First-principles data

| compound | case | functional | remark | result |
|---|---|---|---|---|
| Be/O co-substituted wurtzite AlN (2.08% of cation sites Be, 2.08% of anion sites O) | no applied stress, one SQS realization with cell contents Al47BeN47O | HSE06 on r²SCAN+rVV10 geometries | this method missed its lab check | calculated band gap (counting any defect levels) 5.60 eV |
| bare W(110) | methanethiol adsorbed, 1.13 nm² cell, gas at 10 Pa | transition-state theory on optB88-vdW//r²SCAN+rVV10 | not checked against measurements | base-10 logarithm of the equilibrium fractional coverage of the intact adsorbate at 250 °C, without reactions 0.0 |
| Al-rich antiphase boundary on (1 0 0) with displacement vector 1/2[1 -1 0] in L12 Al3Lu | - | LAK + Landauer transport | the same calculation in r2SCAN missed its lab check on pure metals' clean boundaries | area-specific resistance 1.51 fΩ m²; mean electron reflectance 46.3 %; area-normalized Landauer conductance 0.3075 ×10¹⁵ S/m² |
| non-crystalline In-Zn oxide of metal composition In:Zn = 5:1 | O atom (bonded to 3 In; 3.28 Å from the defect) at interstitial H (charge +1; as a hydroxyl; nearest metals In at 2.6 Å, In at 2.7 Å, In at 2.7 Å, In at 2.8 Å and In at 3.0 Å) | r²SCAN | not checked against measurements; a learned potential made the glass; without the cell's charged background, about 0.2 eV higher per unit of positive charge; with the core hole its sign may differ | O 1s BE shift (initial state only) vs. mean O BE of the defect-free film 0.03 eV; O 1s binding energy shift in the initial-state approximation, relative to the same atom without the defect 0.09 eV |
| gaseous Ti(C5Me5)(NEtMe)3 | - | PBE0-D3(BJ) | - | molecular dipole 0.78 D; highest occupied molecular orbital eigenvalue, ε_HOMO -5.12 eV; calculated HOMO-LUMO energy gap 4.43 eV; zero-point vibrational energy 1458.1 kJ mol⁻¹; S°(298 K) 785 J/(mol K); harmonic frequency of the strongest IR band 2972 cm^-1 |
| 4H-carborundum | interstitial Co atom (Co_{i}), spin state with total moment 2 μB for defect charge +1 and 1 μB for defect charge 0, metastable form of the defect at charge +1 | HSE06 + one-dimensional multiphonon theory | one charge is never the lowest (negative U); from an extrapolated curve; other routes probably dominate; such values missed their lab check badly, and real capture can be far faster | direct multiphonon hole capture cross-section at 150 K, charge state 0 1.6e-19 cm²; direct multiphonon hole capture cross-section at 450 K, charge state 0 6.9e-19 cm²; direct multiphonon hole capture coefficient at 300 K for the defect in charge state 0 2.6e-12 cm³/s; thermal activation energy of σp near 300 K, hole capture by the defect in charge state 0 0.04 eV |
| the gas-phase dissociative electron attachment e⁻ + SiI(OMe)3 → Si(OMe)3⁻ + I | - | PBE0-D3(BJ)//ωB97X-D3(BJ) | not checked against measurements | 0 K thermochemical threshold energy 2.27 eV |
| TiN(111) with a mixed O/OH termination (O:OH = 2:1) filling all sites of the next N layer | C atom (in C2H7N, which has no bond to the surface; bonded to 3 H and N; one of 2 alike) of reacted Sn(NMe2)4 (split into C6H20N3Sn (with H2 from the slab, with no bond to the surface) and C2H7N (with H from the slab, with no bond to the surface)), surface coverage 1.08 nm⁻² | r²SCAN ΔSCF on r²SCAN+rVV10 geometries | its lab check passed, but had no case like this; an idealized termination; other products may be lower; the hole is probably overscreened in this small cell | C 1s core-electron binding energy (CEBE) from EF on a scale anchored to one measured line 286.21 eV |
| self-trapped holes (a peroxide at charge +2) in amorphous In-Ga oxide (In:Ga = 3:1) | on atoms within a few Å of an O site at the top of the valence band, originally bonded to In at 2.05 Å, In at 2.14 Å, In at 2.19 Å, Fermi level at the conduction band minimum, against the perfect film | HSE06 (relaxed in HSE06) | a learned potential made the glass; not checked against measurements, and a related check on crystals missed; one site in one model; a lower form of another sort isn't counted | E^f (q = +1) 1.95 eV |
| Cl loss from gas-phase WCl5(SH)⁺ to give rearranged WCl4(SH)⁺ | - | ωB97M-V//ωB97X-D3(BJ) | not checked against measurements | D(0 K) 0.67 eV |
| SiH4 adsorbed on the bare (0001) facet of Ti | coverage 0.84 per nm², reacted: split into SiH (on Ti) and 3 × H (on Ti), 3 Si-H bonds opened | RPBE | the same calculation in r2SCAN+rVV10 missed its lab check; the slab's magnetism is unchecked | reactive chemisorption energy, gas-phase reference (negative = exothermic) -3.78 eV |
| process CHClI(g) + e⁻ → CClI(g) + H⁺(g) + 2e⁻ | - | ωB97M-V//ωB97X-D3(BJ) | not checked against measurements | 0 K thermochemical threshold energy 17.24 eV |
| polar orthorhombic (Pca21) HfO2 with Ti on 6.25% of the cation sites | (001) film at -1% biaxial strain, one quasi-random Hf30Ti2O64 cell, uniform polarization reversal with the polar and spacer layers swapping roles | PBEsol | not checked against measurements | polarisation switching barrier 79.8 meV per formula unit; energy difference between the reversed and initial states at fixed dopant positions 0.0 meV per formula unit; ½ΔP on switching, c-axis component 58.2 μC/cm² |
| HfO2:Y,Ti (P21/c monoclinic), Y on 6.25% and Ti on 3.12% of cation sites, compensating vacancies on 1.56% of O sites | no applied stress, one SQS realization with cell contents Hf29Y2TiO63 | r²SCAN+rVV10 | - | average dynamical charge of Y, Born (transverse) 3.95 e; average dynamical charge of Hf, Born (transverse) 5.12 e; average dynamical charge of Ti, Born (transverse) 4.61 e; average dynamical charge of O, Born (transverse) -2.55 e |
| monoclinic HfO2(001) on amorphous SiO2 | O atom (bonded to 2 Hf at 1.92 to 1.94 Å with an angle of 154°; 0.6 Å into the monoclinic HfO2 from the interface) in a stack | HSE06 ΔSCF | atoms' shifts narrowly missed their lab check; one small model of the interface | ΔBE of O 1s (reference: mean line inside monoclinic HfO2) -0.71 eV |
| gaseous Fe(CO)2 | name: dicarbonyliron | binary-encounter-Bethe (BEB) theory on Hartree-Fock orbitals with an ωB97M-V threshold | not checked against measurements; Hartree-Fock's electronic state may differ from DFT's | total electron ionization cross section at 50 eV 7.65 Å²; total electron ionization cross section at 70 eV 8.44 Å²; total electron ionization cross section at 100 eV 8.62 Å²; total electron ionization cross section at 200 eV 7.49 Å²; total electron ionization cross section at 500 eV 4.81 Å²; total electron ionization cross section at 1000 eV 3.04 Å² |
| gas-phase dissociative electron attachment e⁻ + Hf(CH2tBu)Cl3 → Hf(CH2tBu)Cl2⁻ + Cl | - | B2GP-PLYP-D3(BJ)//ωB97X-D3(BJ) | not checked against measurements | 0 K thermochemical threshold energy 4.37 eV |
| free-standing HfO2 slab (parent phase: polar orthorhombic Pca21, orientation: (011), cation layers: 5) | bulk P ∥ c, clean slab | r²SCAN+rVV10 | this method missed its lab check | expansion (+) or contraction (−) of the 1–2 cation layer spacing relative to bulk (numbering starts at the face the polarization points toward) -22.5 %; expansion (+) or contraction (−) of the 2–3 cation layer spacing relative to bulk (numbering starts at the face the polarization points toward) 10.2 %; expansion (+) or contraction (−) of the 3–4 cation layer spacing relative to bulk (numbering starts at the face the polarization points toward) 5.2 %; expansion (+) or contraction (−) of the 4–5 cation layer spacing relative to bulk (numbering starts at the face the polarization points toward) -13.6 % |
| an O vacancy with added 2 H near the interface of amorphous Al2O3 on amorphous In3GaZn2O8 | 0.4 Å into the amorphous Al2O3 from interface 2 | HISS | one site in one model; a nearby site is lower; a lower state of another sort isn't counted; includes a wider rearrangement of the stack; a lower structure may be missing; the passivant doesn't stay bonded at the defect; the defect moves or rebonds away from this site; its depth differs with its charge; not checked against measurements | reaction energy of passivation with H2 as the atomic reservoir, EF at midgap of amorphous In3GaZn2O8 (negative if exothermic) -2.18 eV |
| TiO2 (structure type: anatase) | epitaxial (001) film at +2% misfit strain, I41/amd symmetry, axes referred to the undistorted anatase cell, a ≤ b | LDA | not checked against measurements | a 3.817 Å; b lattice parameter 3.817 Å; lattice parameter c 9.193 Å; formula unit volume Vfu 33.49 Å³ |
| gas-phase dissociation TiCl4(PMe3)⁺ → TiCl3(PMe3) + Cl⁺ | - | ωB97M-V//ωB97X-D3(BJ) | not checked against measurements | D(0 K) 7.72 eV |
| OH- and NH-terminated β-Si3N4(0001) (6.0 OH/nm², 6.0 NH/nm²) | reaction C4H12NSi* + H2 → C4H13NSi + H* at a full inhibitor layer of bis(dimethylamino)dimethylsilane (bound by SiMe2(NMe2)2 + H* → SiC4H12N* + C2H7N; 2.0 per nm²), at a gas pressure of 10 Pa, in a 1.50 nm² simulation cell | transition-state theory on r²SCAN+rVV10 | this method missed its lab check on layers' densities and losses; the slab has a lower form | lg(r_net / s⁻¹) per site, competing pathways excluded, T = 150 °C -27.9; lg(r_net / s⁻¹) per site, competing pathways excluded, T = 250 °C -22.0; lg(r_net / s⁻¹) per site, competing pathways excluded, T = 350 °C -18.0; lg(r_net / s⁻¹) per site, competing pathways excluded, T = 450 °C -15.1 |
| Mo(CO)2_ads → Mo(CO)_ads + CO_ads on Mo2N(001) (β phase, Mo/N surface termination) | - | harmonic transition-state theory on RPBE//rev-vdW-DF2 | the surface itself rearranges; the saddle has no imaginary mode on a rigid slab | decadic logarithm of the forward rate coefficient in s⁻¹ at 200 °C 0.3; decadic logarithm of the forward rate coefficient in s⁻¹ at 300 °C 2.5; decadic logarithm of the forward rate coefficient in s⁻¹ at 400 °C 4.1 |
| P42/nmc tetragonal ZrO2 containing 6.25% silicon on the metal sites | polar-phase (001) in-plane lattice, ε∥ = -1%, this phase in its lowest-energy epitaxial orientation, single quasirandom Zr30Si2O64 supercell | PBEsol | the same calculation in r2SCAN+rVV10 missed its lab check; the tetragonal cell is distorted, and is tetragonal only on average | energy difference from the polar Pca2_1 film, E − E_film(Pca2_1) -36.0 meV per formula unit |